Simulation summary

At the r2SCAN+rVV10 level, CoRhTe4 (P2/m, monoclinic) shows a bulk modulus of 55 GPa.
According to r²SCAN, SrPdAgIn (R3m, rhombohedral) has a bulk modulus of 49 GPa.